## K6BiH2Br [Pmn21]
r2SCAN+rVV10 results
density ρ: 2.83 g/cm3
formation energy with respect to competing phases: 15 meV atom⁻¹
atomisation energy per atom: 2.13 eV per atom

## Li3BaMg [Cm]
DFT (r2SCAN) results
density ρ: 2.00 g/cm3
atomisation energy per atom: 1.71 eV per atom

## Ni3TeO6 [Pc]
DFT (r2SCAN) results
density ρ: 6.62 g/cm3
formation energy with respect to competing phases: 36 meV atom⁻¹
atomisation energy per atom: 4.47 eV per atom

## Li2MnSiO4 [I-4]
r2SCAN+U results
density ρ: 3.14 g/cm3
formation energy with respect to competing phases: 30 meV atom⁻¹

## Cs2CaTe2 [Cmc21]
DFT (PBE) results
density ρ: 3.66 g/cm3
formation energy with respect to competing phases: 48 meV atom⁻¹
atomisation energy per atom: 2.87 eV per atom

## Mn4Bi3Sb [P63/mmc]
DFT (r2SCAN) results
density ρ: 8.48 g/cm3
formation energy with respect to competing phases: 7 meV atom⁻¹
atomisation energy per atom: 2.87 eV per atom
electronic density of states at the Fermi level N(EF): 0.39 per eV per atom

## LiSr2F4 [R3m]
DFT (r2SCAN) results
density ρ: 3.51 g/cm3
formation energy with respect to competing phases: 35 meV atom⁻¹
atomisation energy per atom: 4.84 eV per atom
electronic density of states at the Fermi level N(EF): 0.08 per eV per atom

## Ti2Nb4Al4C9 [R-3m]
DFT (r2SCAN) results
density ρ: 5.42 g/cm3
formation energy with respect to competing phases: 52 meV atom⁻¹
atomisation energy per atom: 6.73 eV per atom
electronic density of states at the Fermi level N(EF): 0.25 per eV per atom